Simulation summary

[r2SCAN meta-GGA] amorphous InGaZnO₄, Zn atom (bonded to 4 O; 3.48 Å from the defect) at an O vacancy holding two H (charge +2; as one H on metal and a hydroxyl; the missing O was bonded to 2 Ga and 1 Zn; nearest metals Ga at 2.0 Å, Zn at 2.1 Å, Ga at 2.5 Å, Ga at 3.1 Å and In at 3.4 Å) (remark: such values missed their lab check; a learned potential made the glass): ⁶⁷Zn quadrupole coupling C_Q (eQV_zz/h) = 14.9 MHz, asymmetry ηQ of the quadrupole coupling tensor = 0.35
[r2SCAN meta-GGA] a-In-Zn-O (cation ratio In:Zn = 1:3), Zn atom (bonded to 4 O; 2.45 Å from the defect) at an O vacancy holding one H (charge -1; as H on metal; the missing O was bonded to 1 In and 3 Zn; nearest metals Zn at 1.5 Å, Zn at 1.7 Å, Zn at 1.8 Å, Zn at 2.6 Å and Zn at 2.9 Å) (remark: such values missed their lab check; a learned potential made the glass; metals trap two of the electrons, and in HSE06 such forms are almost never as stable as charge +1): ⁶⁷Zn quadrupole coupling C_Q (eQV_zz/h) = 10.4 MHz, asymmetry ηQ of the quadrupole coupling tensor = 0.10
[HSE06 on r2SCAN geometries] non-crystalline In–Ga–Zn oxide with [In]:[Ga]:[Zn] = 1:1:2, Zn atom (bonded to 4 O at 1.97 to 2.16 Å), quenched structure 2, no defects (remark: such values missed their lab check; a learned potential made the glass): ⁶⁷Zn quadrupole coupling C_Q (eQV_zz/h) = 19.8 MHz
[HSE06 on r2SCAN geometries] non-crystalline In–Ga–Zn oxide with [In]:[Ga]:[Zn] = 5:1:6, Zn atom (bonded to 4 O; 3.00 Å from the defect) at interstitial H (charge -1; as H on metal; nearest metals Zn at 1.7 Å, In at 2.0 Å, In at 2.6 Å, Zn at 3.0 Å and Ga at 3.1 Å) (remark: such values missed their lab check; a learned potential made the glass; usually not the lowest form at this charge): ⁶⁷Zn quadrupole coupling C_Q (eQV_zz/h) = -17.9 MHz